We ran HSE06 hybrid DFT on monoclinic F6MnNa2 (C2/m) (with the lattice vectors of Ag2MnF6) and found that its net magnetic moment is 0.33 μB/atom.
We ran r2SCAN meta-GGA on tetragonal Hf3O8Sn (P-4m2) and found that its formation energy is -3.34 eV/atom.
When Ti7Mn2 (C2/m) (+1.6% biaxial strain in the (001) plane, other dimensions held) is calculated with vdW-DF-C09, the density of states within about 0.2 eV of the Fermi level is 1.061 states/eV per atom.
When trigonal AsS2 (P-3m1) is calculated with SCAN+rVV10, the density of states within about 0.2 eV of the Fermi level is 0.454 states/eV per atom and the mean Fermi velocity is 4.886 10⁵ m/s.